At the PBEsol ΔSCF on r²SCAN+rVV10 geometries level, a C atom (bonded to H, 2 C and Ni; one of 6 alike) of intact adsorbed NiCp2 on Si-terminated bare CoSi2(111) surface (outermost trilayer Si-Co-Si) (surface coverage 0.91 nm⁻²) (remark: its lab check passed, but had no case like this; partly dissociated, with a bond stretched by over 18%) shows a C 1s binding energy (referenced to the Fermi level, calibrated to one measured line) of 284.37 eV.

At the r2SCAN level, a Si dangling bond (backed by three Si, a model of the Pb1 centre) with As in place of the Si near the interface of Si4O5N2 on (001)-oriented Si (depth in Si = 1.1 Å, relative to interface 2) (remark: one site in one model; not checked against measurements) shows a passivation reaction energy (negative if exothermic) exchanging atoms with grey As and Si (Fermi level at mid-gap of Si) of -1.35 eV.